Simulation summary

According to transition-state theory on ωB97M-V//r²SCAN+rVV10, tricarbonyl(trimethylenemethane)ruthenium adsorbed on a full inhibitor layer of bis(dimethylamino)dimethylsilane (bound by SiMe2(NMe2)2 + H* → SiC4H12N* + C2H7N; 2.0 per nm²) on beta-Si3N4 (0001) with 6.0 OH and 6.0 NH groups per nm² (cell footprint 1.50 nm², gas pressure set to 10 Pa) (remark: not checked against measurements; the slab has a lower form; with estimated vibrations) has a log10 of the equilibrium fractional coverage by the intact molecule, ignoring reactions (250 °C) of -10.5.
According to r2SCAN, N_{O} in corundum (Al2O3) (charge -1, atom: O with 4 Al at 1.81 to 2.01 Å, 2.6 Å from the defect) has a Bader charge of O (ground state) of -1.68 e and a change in the Bader charge of O (from the perfect crystal) of -0.01 e.
At the r2SCAN level, 1/2[1-10](111) slip in cubic InAs (No. 216) (on the shuffle plane, hole density n_h = 10×10²⁰ /cm³ (free carriers)) shows a slip vector length of 4.320 Å.
At the LDA level, antipolar orthorhombic Pbca ZrO2 with a titanium cation fraction of 6.25% (Zr30Ti2O64 SQS supercell, one configuration, matched to the polar phase's (001) plane at +1% biaxial strain, own lowest-energy orientation) (remark: not checked against measurements) shows a shortest edge of the pseudocubic cell of 4.925 Å, a middle edge of the pseudocubic cell of 5.045 Å and a longest edge of the pseudocubic cell of 5.253 Å.
According to LAK on r²SCAN geometries, an O atom (bonded to 2 In and 2 Zn; 3.84 Å from the defect) at interstitial H (charge +1; as a hydroxyl; nearest metals Ga at 2.3 Å, Ga at 2.7 Å, In at 2.8 Å, Zn at 2.9 Å and In at 3.0 Å) in amorphous InGaZnO4 (cooled at 3 K/ps) (remark: such values missed their lab check; a learned potential made the glass; includes a lasting rearrangement of the glass) has a quadrupole coupling C_Q of ¹⁷O of 2.13 MHz.
According to PBE0-D3(BJ)/SMD//B3LYP-D4, the aqueous cleavage of the Y-O bond of Y(OH)2(H2O)-OY(OH)2(H2O) (a cluster model of Y2O3) by HF (3 further explicit waters, etchant at 1 mol/L, a path on which the metal first binds the new group) (remark: this method missed its lab check; includes the metal's uptake of water; the metal may hold too few waters; forms with a further bridge, which can be much lower, were left out) has a Gibbs energy of the reactant complex relative to the separated reactants (25 °C) of -83.1 kJ/mol, a Gibbs energy of the first transition state relative to the separated reactants (Y-F forms, 25 °C) of -64.5 kJ/mol, a Gibbs energy of the intermediate relative to the separated reactants (with the bond whole and a new group other than water on the metal, 25 °C) of -102.6 kJ/mol, a Gibbs energy of the second transition state relative to the separated reactants (Y-O breaks, 25 °C) of -74.8 kJ/mol and a Gibbs energy of the product complex relative to the separated reactants (25 °C) of -86.9 kJ/mol.
According to PBEsol, the band of the bend of SiH bonded to four Si (2 modes per cell) at the reacting site after the step SiH3CH3(g) → SiH2CH3* + H* (at an adatom and the nearest rest atom (bare Si and bare Si)) on clean Si(111)-2×2 with adatoms (cell covering 1.5 square nanometres) (remark: not checked against measurements; the product may have lower forms; rough, from few k-points) has an infrared intensity (per cell, summed over both in-plane directions) of 650 km/mol.
At the r²SCAN on r²SCAN+rVV10 geometries level, bulk cubic (Fm-3m) ZrO2 (remark: not checked against measurements) shows an energy relative to the bulk monoclinic (P21/c) phase of 167.6 meV per cation.
According to DD-PBE0 on HSE06 geometries, O_{C}–O_{C} in 4H-SiC (No. 186) (4H structure, defect charge +1, electron spin 1/2, pair of hexagonal C lattice sites, roughly C1 symmetry) (remark: this charge is never the stable one) has a net spin on all the C atoms of 0.23 electrons, a net spin on all the O atoms of 0.08 electrons and a net spin on all the Si atoms of 0.68 electrons.
At the r²SCAN+rVV10 in VASP level, a pseudomorphic Pt overlayer on Zr(0001) (remark: this method missed its lab check on wetting; the slab's magnetism may be an artefact) shows a binding energy per atom of the first monolayer against free atoms (positive if bound) of 7.23 eV and an energy per atom to bury the first monolayer under the substrate's top layer of -0.06 eV.
At the r²SCAN+rVV10 level, a vacuum-separated HfO2 (111) slab containing 5 cation layers and constructed from the monoclinic structure (space group P21/c) (2 H2O(ads) per side per cell, cell area 49 Å²) (remark: the same calculation in HSE06 missed its lab check; sensitive to the arrangement of H; the k-mesh can miss a band edge) shows an ionisation energy (from the bulk band edge, mean of both faces) of 6.87 eV.
At the HSE06-D3//r²SCAN+rVV10 level, InMe2(OiPr) adsorbed on α-cristobalite SiO2(101) with 4.9 single silanols per nm² (molecularly adsorbed at 0.61 per nm²) (remark: the same calculation in r2SCAN+rVV10 missed its lab check; counts from the monomer, though the vapour can be largely dimers; at best metastable, as a reacted form is lower in r2SCAN+rVV10) shows an adsorption energy (negative if bound) of -1.68 eV.
According to optB88-vdW//rev-vdW-DF2, the elementary step CNH2* + * → CNH* + H* on tetragonal WSi2(112) with Si termination (remark: the same calculation in rev-vdW-DF2 missed its lab check; the surface itself rearranges) has an activation barrier from the adsorbed reactant of 1.04 eV.
At the PBEsol level, a 4-atom Cu cluster on bare rutile TiO2(110) (unreacted with the surface) (remark: the same calculation in r2SCAN+rVV10 missed its lab check; depends on the slab's thickness) shows an energy of the heaped or upright form less the flat-lying form of 0.01 eV.
At the rev-vdW-DF2//r²SCAN+rVV10 level, the reaction HfBr* + F* + SiBr4(g) → HfBr2* + SiFBr3(g) at the added Hf atom (originally bonded to 6 F) on HfF4(100) with one added HfF4 unit (simulation cell with a 1.52 nm² cross-section parallel to the surface) (remark: not checked against measurements) shows a reaction energy of the ligand's uptake of -0.23 eV.
At the r²SCAN+rVV10 level, AlHMe2 adsorbed on bare cubic TaN(100), distorted (coverage 0.65 per nm², intact) (remark: the thin slab distorts; the surface is metastable, as it has a lower form) shows a deformation energy of the surface of 0.44 eV, a deformation energy of the adsorbate of 0.89 eV, an interaction energy of the deformed adsorbate and surface of -4.25 eV and a nonlocal dispersion term of the adsorption energy of -0.36 eV.
At the transition-state theory on r²SCAN+rVV10 (no better than guessing on published processes) level, the initial uptake of Mo(CO)6 after the inhibitor aniline (100 Pa; a layer with a one-molecule gap in each cell wherever it stays) on clean Mo(110) vs. a-Si3N4, σ(NH2) = 4.3 nm⁻², σ(NH) = 4.3 nm⁻² (P_prec = 10 Pa) (remark: this method missed its lab check on sticking probabilities; first steps on ideal surfaces, not a film's selectivity; one patch of a glass that a learned potential made; the slab has a lower form; this approach missed its lab check on selectivity; uptake on Mo(110) may be too high) shows a log10 of the uptake rate on Mo(110) over that on Si3N4 (150 °C) of 11.8, a log10 of the uptake rate on Mo(110) over that on Si3N4 (250 °C) of 10.3 and a log10 of the uptake rate on Mo(110) over that on Si3N4 (350 °C) of 9.3.
According to LDA on r²SCAN+rVV10 geometries, a shorted capacitor of wurtzite AlN (0001) between Ru(0001) electrodes (8 cation planes thick, hcp Ru strained to fit the film, abrupt single-domain model) (remark: not checked against measurements; sensitive to the k-mesh) has an out-of-plane electric field in the film (negative if it opposes the polarization) of 1.0 MV/cm.
According to HSE06-D3(BJ)//r²SCAN+rVV10, the etch step (*NH)2(*O)SiF + HF(g) → (*NH)2SiF2 + *OH (HF breaking the Si-O back bond) on amorphous Si2N2O surface with 1.7 NH2/nm², 3.4 OH/nm² and 3.4 NH/nm² (starting coordination of the Si site: 1 F at 1.59 Å + 1 O at 1.64 Å + 2 N at 1.69, 1.71 Å, scissile bond 1.64 Å, A_cell = 1.18 nm²) (remark: not checked against measurements; one patch of a glass that a learned potential made; one site of one small amorphous model; the surface is metastable, as it has a lower form) has an adsorption energy before reaction (negative if bound) of -0.40 eV and a reaction energy (from the separated reactants to the product, at the best site found) of -0.71 eV.
According to r²SCAN + dilute-defect thermodynamics with r²SCAN vibrations, interstitial Si in PdSi (Pnma) (in an open site, not as a dumbbell, lowest such form found) (remark: not checked against measurements) has a log10 of the equilibrium concentration per lattice site at 400 °C (stoichiometric crystal) of -20.8, a log10 of the equilibrium concentration per lattice site at 400 °C (0.2 at.% excess Pd) of -24.9 and a log10 of the equilibrium concentration per lattice site at 400 °C (0.2 at.% excess Si) of -17.5.
According to r²SCAN+SOC, Zr2SnC MAX phase (P63/mmc) (r2SCAN structure) has a ballistic conductance per area (across the (0001) plane) of 0.327 ×10¹⁵ S/m², a ballistic conductance per area (across the (10-10) plane) of 0.549 ×10¹⁵ S/m², a ballistic conductance per area (across the (11-20) plane) of 0.553 ×10¹⁵ S/m² and a ballistic conductance per area (across the (10-11) plane) of 0.548 ×10¹⁵ S/m².
At the PBEsol ΔSCF on r²SCAN+rVV10 geometries level, a surface Mo atom (bonded to H and 10 Mo, and to C and Hf of the adsorbate; 0.1 Å above the adsorbate-free surface's top heavy atom; one of 2 alike) beside reacted HfCp2Me2 (split into C11H13Hf (on Mo) and CH3 (on Mo)) on bare Mo(110) slab (coverage = 0.89/nm2) (remark: its lab check passed, but had no case like this; other products may be lower) shows a core-level Mo 3d5/2 binding energy (from the Fermi level, calibrated to one measured line) of 227.72 eV and a core-level Mo 3d5/2 binding-energy shift (relative to the substrate's own line) of -0.18 eV.
At the PBEsol level, antipolar orthorhombic (Pbca) HfO2 with Yb on 18.8% of the cation sites and compensating vacancies on 4.69% of the O sites (stress-free, one quasi-random Hf26Yb6O61 cell) (remark: not checked against measurements; the polar phase is strongly distorted; a more distorted form of the stress-free polar phase is lower; the antipolar phase is strongly distorted) shows an energy relative to the polar Pca21 phase of -25.3 meV per formula unit.
At the LDA level, t-phase ZrO2 (P42/nmc) with 12.5 cation % Ce filled layer by layer into adjacent cation planes stacked along [100] of the polar phase (fully relaxed Zr28Ce4O64 supercell) shows a shortest edge of the pseudocubic cell of 5.070 Å, a middle edge of the pseudocubic cell of 5.071 Å and a longest edge of the pseudocubic cell of 5.143 Å.
At the DD-PBE0 level, H_i in a-Ga-Zn-O (Ga:Zn = 1:5) (remark: a learned potential made the glass; not checked against measurements; some of its traps are shallow in r2SCAN, and may ionise in a larger cell) shows a standard deviation over samples of the transition level (+1/-1, between each charge's most stable site) of 0.14 eV.
At the rev-vdW-DF2 on r²SCAN+rVV10 geometries level, a single W atom on unsupported pristine monolayer hexagonal BN at 6% equibiaxial tensile strain (remark: not checked against measurements; assumes that the spin changes freely) shows a barrier to pass through the sheet from where it lands of 1.48 eV.
According to PBEsol, S substituting for Al at the Σ9 (221)[1-10] symmetric tilt grain boundary in CsCl-type NiAl (one solute atom per 0.74 nm²) (remark: not checked against measurements; the cut leaves faces that lie above the crystal's plain ones) has a Rice-Wang change in the work of separation per solute atom (negative if embrittling) (solute at its most stable site on either fracture surface) of -1.90 eV.
According to ωB97M-V//ωB97X-D3(BJ), gaseous SiH2Cl (name: chlorosilyl radical) has a change in the cation's energy on relaxing from the neutral's geometry of -0.98 eV and a change in the anion's energy on relaxing from the neutral's geometry of -0.70 eV.
According to PBE0-D4//rev-vdW-DF2, the sublimation 1/2 Ir2(cod)2(OEt)2(s) → IrC10H17O(g) (molecular crystal, space group P2/c, 2 formula units per primitive cell) (remark: the same calculation in rev-vdW-DF2 missed its lab check on differences between like compounds) has a static sublimation energy (no vibrations) of 212.0 kJ/mol and a sublimation enthalpy at 298 K (estimated as the static energy minus 2RT) of 207.1 kJ/mol.
At the ωB97M-V//ωB97X-D3(BJ) level, the gas-phase abstraction Ru(Me-amd)2(CO)2 + H → Ru(CH3NC(CH3)NCH2)(Me-amd)(CO)2 + H2 (Me-amd: N,N'-dimethylacetamidinate) (remark: this method missed its lab check on activation energies) shows an activation enthalpy at 298 K (from separated reactants, doublet path) of 7.0 kJ/mol.
According to r²SCAN+rVV10, the removal of one surface atom as CuF(g) on Cu(111) + 18.2 F/nm² (adsorbed on the bare surface) (simulation cell with a 0.66 nm² cross-section parallel to the surface) (remark: not checked against measurements; a rebuilt layer, which a real surface needn't reach; an upper bound) has a removal energy (at the easiest site found, with any ligands taken from the surface) of 3.72 eV.
According to HSE06, Ge_{Ti} in tetragonal BaTiO3 (No. 99) (using elemental reference phases for the atomic chemical potentials) (remark: the perfect host is probably unstable at 0 K; a hybrid suits this metal reservoir poorly; not checked against measurements) has a formation energy with Fermi level in mid gap of 5.32 eV, a most stable charge with Fermi level in mid gap of 0.00 e and a formation energy with Fermi level at valence band top (charge 0) of 5.32 eV.